DFT results

r2SCAN+rVV10 gives the reaction Na-O + H2O → Na-OH + H-O of one molecule with one Na-O bond in vitreous Na2Si2O5 (at one 2.33 Å bond picked as typical, with the attacked Na bonded to 5 O, and the leaving O to 1 Si and 3 Na at angles of 94°, 101° and 113° to the bond, with the molecule beside it, before it reacts) (remark: a learned potential made the glass; other bonds change too) a Na–O distance (attacked atom to leaving atom) of 2.30 Å, a Na(attacked)–O(molecule) distance of 2.30 Å, an O(molecule)–H(transferred) distance of 0.97 Å and an interatomic distance between the departing O and the migrating H of 3.55 Å.